First-principles data

With HSE, we obtain for Ba₂C₂Cl in C2/c (remark: doubtful: it includes the strain energy of another functional's geometry) an enthalpy of formation of -0.9 eV/atom.